DFT results

formula; case; functional; remark; electron affinity [eV]
Al2SeS; sheet; PBE+D3(BJ); doubtful; 3.97